We ran DFT-r2SCAN on the Li_Ru defect in Ru2Al3 in #139 (remark: not checked against measurements) and found that its solution energy (against bulk Li and bulk Ru) is 1.59 eV.